First-principles data

| Crystal | Symmetry | Theory | Remark | Formation energy [eV/atom] |
|---|---|---|---|---|
| Cu3 Rh1 | Pmmm | HSE06 | doubtful: it includes the strain energy of another functional's geometry | 0.06 |
| InAl4N2P3 | R3m | r²SCAN | - | -0.62 |
| Cd6ZnSe7 | R3m | HSE06 | - | -0.77 |
| Cd2 S2 Se2 Ti1 | Fmm2 | WC | doubtful: it includes the strain energy of another functional's geometry | -0.72 |
| BaCaSbF | P4/nmm | HSE06 | - | -2.20 |
| Ba1 Ca2 Pt1 Y1 | P4/mmm | r²SCAN | - | -0.49 |
| Sc1 V10 Zr1 | C2/m | HSE06 | doubtful: it includes the strain energy of another functional's geometry | 0.18 |
| Al2 B1 La1 Os2 | P4/mmm | PBEsol | - | -0.50 |